Computed values

Within HSE06+D3, ReMoVSe₅Te (Cm) (strained +3.6% in shear between [010] and [100]) is found to have an average nearest-neighbor distance ⟨d_NN⟩ of 2.483 Å, a minimum distance from Re to its nearest neighbors of 2.475 Å and a distance from rhenium to the furthest atom in its first coordination sphere of 2.492 Å.

Within DFT (PBEsol), TiCo₈ (I4/mmm) (uniaxially strained by -2.4% along [001], zero transverse strain) is found to have an average nearest-neighbor distance ⟨d_NN⟩ of 2.385 Å, a minimum distance from Ti to its nearest neighbors of 2.494 Å and a distance from titanium to the furthest atom in its first coordination sphere of 2.522 Å.

hexagonal dilithium peroxide (biaxially strained by -4.5% in the (10-10) plane, cell otherwise fixed) was studied in HSE06 hybrid DFT, where its average nearest-neighbor distance ⟨d_NN⟩ equals 1.732 Å, its minimum distance from Li to its nearest neighbors equals 1.906 Å and its distance from lithium to the furthest atom in its first coordination sphere equals 2.105 Å.

Within HSE06 hybrid DFT, Be₂CdSe₃ (Cc) (keeping the Be₂ZnSe₃ lattice) is found to have an average nearest-neighbor distance ⟨d_NN⟩ of 2.238 Å and a mean distance between the cadmium site and the 4 closest atoms of 2.566 Å.

Within HSE06 hybrid DFT, Hg₃Zn₃S₄Se₂ (P3m1) (uniaxially strained by +1.5% along [11-20], zero transverse strain) is found to have an average nearest-neighbor distance ⟨d_NN⟩ of 2.466 Å, a minimum distance from Zn to its nearest neighbors of 2.344 Å and a distance from zinc to the furthest atom in its first coordination sphere of 2.498 Å.

Within r2SCAN+rVV10, 2H-MoTe2 (P63/mmc) (+1.5% biaxial strain in the (11-20) plane, other dimensions held) is found to have an average nearest-neighbor distance ⟨d_NN⟩ of 2.725 Å, a minimum distance from Mo to its nearest neighbors of 2.725 Å and a distance from molybdenum to the furthest atom in its first coordination sphere of 2.734 Å.

4H-carborundum (strained +3% in shear between [1-100] and [11-20]) was studied in HSE06 hybrid DFT, where its average nearest-neighbor distance ⟨d_NN⟩ equals 1.870 Å, its minimum distance from Si to its nearest neighbors equals 1.869 Å and its distance from silicon to the furthest atom in its first coordination sphere equals 1.892 Å.

Within r2SCAN meta-GGA, KZnF3 (Pm-3m) (on the lattice of KPdF3) is found to have an average nearest-neighbor distance ⟨d_NN⟩ of 2.294 Å and a mean distance between the zinc site and the 6 closest atoms of 2.119 Å.